compound & space group & functional & result \\
\hline
cubic Ba$_{4}$Bi$_{3}$NiO$_{12}$ & Im$\bar{3}$m, No. 229 & r2SCAN+U & Ni-site μ$_{spin}$ magnitude (incl. SOC) 1.68 Bohr magnetons \\
Rb2KPbCl6 & P21/c & r2SCAN+rVV10 & Pb-site μ$_{spin}$ magnitude (incl. SOC) 0.20 Bohr magnetons \\
hexagonal FeRh$_{6}$Pt & P$\bar{6}$m2, No. 187 & DFT-r2SCAN & Fe-site μ$_{spin}$ magnitude (incl. SOC) 3.49 Bohr magnetons \\
tetragonal Hf$_{2}$Ni$_{2}$Rh$_{4}$B & I4/mmm, No. 139 & DFT-r2SCAN & Ni-site μ$_{spin}$ magnitude (incl. SOC) 0.18 Bohr magnetons; spin contribution to the total magnetic moment with SOC 0.46 μB per formula unit \\
triclinic FrAmW$_{2}$O$_{8}$ & P$\bar{1}$, No. 2 & r2SCAN+U & Am-site μ$_{spin}$ magnitude (incl. SOC) 5.25 Bohr magnetons; spin contribution to the total magnetic moment with SOC 5.83 μB per formula unit \\
tetragonal CoPt$_{5}$P & P4/mmm, No. 123 & DFT-r2SCAN & Co-site μ$_{spin}$ magnitude (incl. SOC) 2.41 Bohr magnetons \\
rhombohedral Na$_{2}$InNpCl$_{6}$ & R3, No. 146 & r2SCAN+rVV10 & Np-site μ$_{spin}$ magnitude (incl. SOC) 3.56 Bohr magnetons; spin contribution to the total magnetic moment with SOC 3.88 μB per formula unit \\
NpCr2Ge2 & Immm & DFT-r2SCAN & Np-site μ$_{spin}$ magnitude (incl. SOC) 3.52 Bohr magnetons; Cr-site μ$_{spin}$ magnitude (incl. SOC) 3.11 Bohr magnetons \\
tetragonal FrBa$_{2}$Cr$_{2}$F$_{11}$ & I4/mmm, No. 139 & r2SCAN+U & Cr-site μ$_{spin}$ magnitude (incl. SOC) 2.39 Bohr magnetons \\
Tl3Ce2PaS6 & C2/m & r2SCAN+rVV10 & Ce-site μ$_{spin}$ magnitude (incl. SOC) 1.09 Bohr magnetons; Pa-site μ$_{spin}$ magnitude (incl. SOC) 0.95 Bohr magnetons; spin contribution to the total magnetic moment with SOC 3.81 μB per formula unit \\
hexagonal NaBa$_{3}$Ir$_{2}$O$_{9}$ & P6$_{3}$/mmc, No. 194 & DFT-r2SCAN & Ir-site μ$_{spin}$ magnitude (incl. SOC) 0.89 Bohr magnetons \\
monoclinic Li$_{2}$CaNpSe$_{4}$ & P2/m, No. 10 & DFT-r2SCAN & Np-site μ$_{spin}$ magnitude (incl. SOC) 2.89 Bohr magnetons \\
V2PdPt9 & P4/mmm & DFT-r2SCAN & V-site μ$_{spin}$ magnitude (incl. SOC) 1.37 Bohr magnetons \\
tetragonal FePt$_{5}$As & P4/mmm, No. 123 & DFT-r2SCAN & Fe-site μ$_{spin}$ magnitude (incl. SOC) 3.66 Bohr magnetons \\
monoclinic RbTa$_{2}$Se$_{4}$ & C2/m, No. 12 & r2SCAN+rVV10 & Ta-site μ$_{spin}$ magnitude (incl. SOC) 0.18 Bohr magnetons \\
tetragonal Zr$_{2}$MnPt$_{3}$Si$_{4}$ & P$\bar{4}$m2, No. 115 & DFT-r2SCAN & Mn-site μ$_{spin}$ magnitude (incl. SOC) 3.01 Bohr magnetons \\